Simulation summary

clean Al(111), surface Al atom (bonded to 8 Al, and to F of the adsorbate; 0.3 Å above the adsorbate-free surface's top heavy atom; one of 2 alike) beside the adsorbed product of the step WF6 → WF5* + F*, adsorbed at a surface density of 0.91 × 10¹⁴ per cm² by RPBE ΔSCF on r2SCAN+rVV10 geometries (remark: its lab check passed, but had no case like this; the product may have lower forms) → BE(Al 2p3/2) relative to the Fermi edge with single-line experimental calibration 72.89 eV, Al 2p3/2 chemical shift referenced to the substrate's own Al 2p3/2 line 0.25 eV